| Formula | Case | Functional | Remark | Result |
|---|---|---|---|---|
| hydroxylated Y₂O₃ (bixbyite) (111), 3.1 bridging OH/nm^2 | reaction O-H* + Y(MeCp)3 → O-Y(MeCp)2* + MeCpH (first ligand exchange), surface supercell of 1.94 nm² | ωB97M-V//r2SCAN+rVV10 | r2SCAN+rVV10 missed its lab check on barriers; a higher saddle may lie on the way; the path ends above the lowest product, and the step's own rise may be far lower | overall energy barrier including desorption (largest rise from any state to a later one) 1.56 eV |
| gaseous SbCl2(OtBu) | name: (tert-butoxo)dichloroantimony | binary-encounter-Bethe (BEB) theory on Hartree-Fock orbitals with an ωB97M-V threshold | not checked against measurements | electron ionization (EI) cross-section peak energy 74 eV |